| crystal | space group | case | method | remark | result |
|---|---|---|---|---|---|
| diamond cubic Si | Fd-3m | B on Si's site next to Pt on Si's site, net spin 1 μB at charge 0 and 0 μB at charge -1 | HISS | such values missed their lab check | full width at half maximum of the emission band at 0 K for electron capture at charge 0 0.13 eV; full width at half maximum of the emission band at 0 K for hole capture at charge -1 0.12 eV |
| rutile tin(IV) oxide | P4₂/mnm, tetragonal | Co-on-Sn substitution (CoSn), M_tot = 3 μ_B at q = 0, M_tot = 4 μ_B at q = -1, metastable state at q = 0 | DD-r2SCAN | such values missed their lab check | full width at half maximum of the emission band at 0 K for electron capture at charge 0 0.56 eV |
| monoclinic ZrO2 | P21/c | interstitial Zr, net spin 1 μB at charge +1 and 0 μB at charge 0 | HISS | the host also self-traps holes; such values missed their lab check | full width at half maximum of the emission band at 0 K for hole capture at charge 0 0.45 eV |
| α-aluminum(III) oxide | - | pair made of an O-site vacancy and a Ga-on-Al substitution (VO–GaAl), M_tot = 0 μ_B at q = +2, M_tot = 1 μ_B at q = +1, metastable state at q = +2 | HSE06 | one charge is never the lowest (negative U); such values missed their lab check | full width at half maximum of the emission band at 0 K for electron capture at charge +2 0.68 eV; full width at half maximum of the emission band at 0 K for hole capture at charge +1 0.68 eV |
| GaN (gallium mononitride) | - | pair made of a N-site vacancy and a Be-on-Ga substitution (VN–BeGa), spin magnetic moments of 1 and 0 μB in charge states +1 and 0, respectively | HSE06 | one charge is never the lowest (negative U); such values missed their lab check | full width at half maximum of the emission band at 0 K for electron capture at charge +1 0.42 eV |
| 4H-carborundum | P6₃mc, hexagonal | pair made of a Mg-on-Si substitution and a Be-on-Si substitution (MgSi–BeSi), Si(h)–Si(h) pair, M = 1 μB (q = -1), M = 0 μB (q = -2), metastable at q = -2 | DD-r2SCAN | the spin is unsure; such values missed their lab check | full width at half maximum of the emission band at 0 K for electron capture at charge -1 0.43 eV; full width at half maximum of the emission band at 0 K for hole capture at charge -2 0.36 eV |
| beta-gallium sesquioxide | - | K-on-Ga substitution (KGa), Ga site in a shell of 6 O, mean radius 2.00 Å, charge states -1 and -2 with net moments of 1 μB and 0 μB respectively | HISS | one charge is never the lowest (negative U); the host also self-traps holes; such values missed their lab check | full width at half maximum of the emission band at 0 K for hole capture at charge -2 0.56 eV |
| monoclinic HfO2 | P21/c | Ba on Hf's site next to F on O's site, on the O site with 3 Hf neighbours at a mean 2.08 Å, net spin 1 μB at charge +2 and 0 μB at charge +1 | HISS | such values missed their lab check | full width at half maximum of the emission band at 0 K for electron capture at charge +2 0.58 eV |
| bixbyite In2O3 | Ia-3 | Se on O's site, net spin 1 μB at charge +3 and 0 μB at charge +2, in a metastable form at charge +3 | DD-r2SCAN | it has rearranged away from the named sites; one charge is never the lowest (negative U); such values missed their lab check | full width at half maximum of the emission band at 0 K for electron capture at charge +3 0.47 eV |
| rutile titanium(IV) oxide | - | Cr-on-Ti substitution (CrTi), spin magnetic moments of 2 and 3 μB in charge states 0 and -1, respectively | HISS | depends on the cell's size; such values missed their lab check | full width at half maximum of the emission band at 0 K for electron capture at charge 0 0.63 eV |
| hexagonal lanthanum sesquioxide | - | Si-on-La substitution (SiLa), M_tot = 1 μ_B at q = 0, M_tot = 0 μ_B at q = -1, metastable state at q = 0 | DD-r2SCAN | one charge is never the lowest (negative U); the host also self-traps holes; such values missed their lab check | full width at half maximum of the emission band at 0 K for hole capture at charge -1 0.55 eV |
| AlN (aluminium nitride) | - | Mo-on-Al substitution (MoAl), spin magnetic moments of 2 and 1 μB in charge states +1 and 0, respectively | HSE06 | the spin is unsure; such values missed their lab check | full width at half maximum of the emission band at 0 K for electron capture at charge +1 0.47 eV; full width at half maximum of the emission band at 0 K for hole capture at charge 0 0.48 eV |
| InGaZnO₄ (indium gallium zinc oxide) | P2/m, monoclinic | pair made of a Ga-site vacancy and a Hf-on-In substitution (VGa–HfIn), ordered cation arrangement, at the In site with 6 O nearest neighbours, mean distance 2.19 Å, net magnetization 3 μB in charge state +3 and 2 μB in charge state +2 | DD-r2SCAN | the same atoms are lower as another defect; the spin is unsure; an unsure charge correction; such values missed their lab check | full width at half maximum of the emission band at 0 K for electron capture at charge +3 0.49 eV |
| BN | F-43m | vacancy of B, net spin 2 μB at charge +1 and 3 μB at charge 0, in a metastable form at charge +1 | HISS | may be a broken-symmetry spin state; such values missed their lab check | full width at half maximum of the emission band at 0 K for electron capture at charge +1 0.51 eV |